Calculations on Mn7Co (Im-3m, #229) with DFT (r2SCAN) yield a volume-normalised absorption cross-section of a small spherical particle in water over 400–700 nm of 15 μm²/μm³ and a volume-normalised absorption cross-section of a small spherical particle in water over 700–1350 nm of 8.9 μm²/μm³. Calculations on Ni2IrZn4 (I4/mmm, #139) with DFT (r2SCAN) yield a volume-normalised absorption cross-section of a small spherical particle in water over 400–700 nm of 23 μm²/μm³ and a volume-normalised absorption cross-section of a small spherical particle in water over 700–1350 nm of 5.8 μm²/μm³.